| formula | symmetry | system | theory | result |
|---|---|---|---|---|
| SnSi$_{4}$C$_{2}$Ge$_{3}$ | Cm, no. 8 | - | PET-OMat-S (machine-learned potential) | bulk elastic modulus 95 GPa |
| FeY$_{2}$NaO$_{6}$ | R$\bar{3}$, no. 148 | +3% axial strain in the [0001] direction | mBJ | highest spin magnetic moment among all atomic sites 2.489 μB |